Crystal & Symmetry & System & Functional & Remark & Electron effective mass [m₀] \\
\hline
trigonal MgZn$_2$S$_3$ & P3m1, no. 156 & - & PBEsol & - & 0.19 \\
tetragonal SrAl$_2$ZrO$_6$ & I$\bar{4}$2m, no. 121 & - & PBEsol & - & 1.26 \\
KF & Fm-3m & at 8 GPa & r²SCAN & - & 0.52 \\
W3MoS8 & P-6m2 & at 6 GPa & r²SCAN & - & 0.46 \\
CaAl2HfO6 & R32 & - & r²SCAN & - & 0.80 \\
cubic Sr$_2$InVO$_6$ & Fm$\bar{3}$m, no. 225 & at the lattice parameters of Sr$_2$InTaO$_6$ & PBEsol & - & 2.14 \\
Y2In3Al2N7 & R3m & - & PBE & doubtful & 0.39 \\
rhombohedral ordered InGa$_{0.5}$Al$_{0.5}$O$_3$ & R3, no. 146 & pressure: 2 GPa & RPBE & - & 0.24 \\